Crystal, Space group, Theory, Volume per atom [Å³/atom]
monoclinic AgIn2NiBiSb, "C2, monoclinic", hybrid DFT (HSE06), 22